Computed values

wurtzite AlN [P63mc, #186], Hf-on-Al substitution neighboring a Be-on-Al substitution, charge-state-specific ground-state geometry by DFT-r2SCAN (remark: not checked against measurements) => relaxation volume (charge -1, Fermi level at the valence band top) 4.9 Å³, relaxation volume (charge -1, Fermi level at the conduction band bottom) -1.8 Å³, slope of the formation energy with tensile biaxial strain in the (001) plane (charge -1, Fermi level at the valence band top) -243 meV/%, slope of the formation energy with tensile strain under uniaxial stress along [100] (charge -1, Fermi level at the valence band top, minimum over orientations) -96 meV/%, slope of the formation energy with tensile strain under uniaxial stress along [100] (charge -1, Fermi level at the valence band top, maximum over orientations) -82 meV/%
isolated W adatom on Au(111) under 1.5% biaxial tensile strain by DFT-PBEsol (remark: the same calculation in r2SCAN+rVV10 missed its lab check on metal adatoms; the adatom is metastable, as it's lower once it enters or rearranges the surface) => adsorption energy from the free atom (negative if bound) -3.837 eV
ordered Sc0.125Al0.875N [Cm, #8], Ir-on-Al substitution, chemically ordered alloy, 2a site, 4 N neighbors, mean bond length 1.91 Å by DFT-HSE06 (remark: spin-orbit coupling matters here, and is left out; less sure for a partly filled d or f shell; a charge may not be stable; the host's gap may be too narrow) => transition level above valence band (-3/-4) 5.19 eV, transition level below conduction band (-3/-4) 0.16 eV
Al(C2H5)F2 adsorbed on the Al-terminated Ni2Al3(10-11) surface by detailed balance with unit sticking on RPBE//rev-vdW-DF2 (remark: the same calculation in rev-vdW-DF2 missed its lab check on binding energies) => log10 of the desorption rate constant in s⁻¹ (200 °C) -0.1, log10 of the desorption rate constant in s⁻¹ (300 °C) 3.0, log10 of the desorption rate constant in s⁻¹ (400 °C) 5.1